First-principles data

zinc-blende gallium monoarsenide [F-43m, No. 216], Sn(As), charge 0, spin 1/2, about C1 symmetry, nucleus: As with 4 Ga at 2.44 to 2.46 Å, 4.06 Å from the atom with the most spin; DD-PBE0 on HSE06 geometries (remark: probably depends on the cell's size; sensitive to the k-mesh; the isotropic part lacks core polarization); isotropic ⁷⁵As hyperfine coupling a: 7.41 MHz; axial ⁷⁵As hyperfine coupling b (A∥ = a + 2b): 17.2 MHz
rutile germanium oxide, Si(Ge)–As(Ge), charge 0, spin 1/2, about C2v symmetry, nucleus: As with 6 O at 1.94 to 1.95 Å, part of the defect and with the most spin; PBEsol on HSE06 geometries (remark: this charge is never the stable one; the isotropic part lacks core polarization; in a test radical the isotropic part was over 25% off the all-electron value); isotropic ⁷⁵As hyperfine coupling a: 6327 MHz; axial ⁷⁵As hyperfine coupling b (A∥ = a + 2b): -1.89 MHz